DFT results

ordered Ge0.75Si0.25 (#11), (001) biaxial strain, ε = +2%; MS2; calculated band gap 0.3 eV